W2MoGeSi5 (I4mm, no. 107) / DFT (r2SCAN) / N(E) within ~0.4 eV of E_F: 0.113 states/eV per atom
ordered Sn0.125Ge0.875 (P-43m, no. 215), neutral oxygen interstitial defect, calculated in a cell of 32 atoms / DFT (PBE) / N(E) within ~0.4 eV of E_F: 0.056 states/eV per atom
CoNi3Si8 (Cmmm, no. 65) / DFT (PBEsol) / N(E) within ~0.4 eV of E_F: 0.204 states/eV per atom
Fe3Pt3Pd2Ni4 (Pmm2, no. 25) / WC / N(E) within ~0.4 eV of E_F: 0.964 states/eV per atom / spin polarization ratio near the Fermi energy: -50.26 % / maximum local spin moment: 3.143 μ_B
IrO2 (P42/mnm), neutral H interstitial, 24-atom cell / RPBE / N(E) within ~0.4 eV of E_F: 0.439 states/eV per atom
ZrMoN2 (P-6, no. 174) / DFT (PBEsol) (remark: doubtful) / N(E) within ~0.4 eV of E_F: 0.275 states/eV per atom
lithium cobalt dioxide (LiCoO2) (P4/mmm, no. 123), fluorine at the oxygen position (next to 2 Co and 4 Li), 12.5% F substitution / DFT (PBE) / N(E) within ~0.4 eV of E_F: 0.693 states/eV per atom / spin polarization ratio near the Fermi energy: -55.42 % / net μ_spin per cell: 10.11 μ_B / maximum local spin moment: 1.989 μ_B
L11 PtCu (R-3m) / DFT (PBEsol) (remark: doubtful) / N(E) within ~0.4 eV of E_F: 0.497 states/eV per atom
A15 Nb3Ga, lead at the gallium position, 1/8 substitution / DFT (PBE) / N(E) within ~0.4 eV of E_F: 1.219 states/eV per atom
HfTiN (Cmmm), neutral Ti-on-Hf antisite, 24-atom cell / DFT (PBE) / N(E) within ~0.4 eV of E_F: 0.506 states/eV per atom
ScNbS2Se2 (P3m1, no. 156), neutral sulfur self-interstitial, calculated in a cell of 24 atoms / DFT (LDA) / N(E) within ~0.4 eV of E_F: 0.361 states/eV per atom
ordered Hf0.5Zr0.5Mo2 (F-43m, no. 216), tungsten at the molybdenum position, 25% W substitution / DFT (PBEsol) / N(E) within ~0.4 eV of E_F: 0.561 states/eV per atom